Computed values

Within r2SCAN on r2SCAN+rVV10 geometries, a slab model of the orthorhombic Pca21 ZrO$_{2}$ (101) surface (free-standing, 8 cation layers) (polar axis ∥ c, 3 (O → NH)/37 Å² on each face, +/− faces defined by as-cut P) (remark: not checked against measurements; the film left that phase as it relaxed, and what it became depends on the search) is found to have a slab excess energy over the bulk crystal and isolated NH$_{3}$ and H$_{2}$O at 0 K, divided by the combined area of both faces of 3.010 J/m^2, an E − E$_{ref}$ (ref.: bulk monoclinic P21/c with isolated NH$_{3}$ and H$_{2}$O at 0 K) of 920.7 meV per cation and an energy per O-to-NH exchange on the clean film by reaction with NH$_{3}$ and loss of H$_{2}$O (products minus reactants) of 0.855 eV.
Within r2SCAN on r2SCAN+rVV10 geometries, an isolated slab with 6 metal-atom layers built from bulk P42/nmc Hf$_{0.5}$Zr$_{0.5}$O$_{2}$ in the (001) orientation (cations ordered in alternating Hf and Zr planes, 1 NH$_{3}$ added to each face of the 26 Å² surface cell, Miller indices for a 3.6 × 3.6 × 5.2 Å cell) (remark: not checked against measurements; the film left that phase as it relaxed, and what it became depends on the search) is found to have a slab energy in excess of the bulk crystal and free NH$_{3}$ at 0 K, divided by the total area of both surfaces of 0.496 J/m^2, an E$_{form}$ from bulk monoclinic P21/c and free molecular NH$_{3}$ at 0 K of 246.1 meV per cation and a ΔE$_{ads}$ per NH$_{3}$ vs. the bare slab (exothermic if negative) of -1.488 eV.